First-principles data

| Formula | Space group | Theory | Atomic volume [Å3/atom] |
|---|---|---|---|
| Mg<sub>3</sub>HgSe<sub>2</sub>Te<sub>2</sub> | R3m | DFT-r2SCAN | 30.4 |